DFT results

magnesium-doped wurtzite ZnS (33.3% of cation sites), unstressed, one Zn32Mg16S48 SQS, uniform polarity inversion across the flat-layer hexagonal state by r2SCAN+rVV10 (remark: not checked against measurements) => barrier height for polarization switching 253.4 meV per formula unit, relative energy of the reversed state (initial state = 0, dopants not redistributed) 0.1 meV per formula unit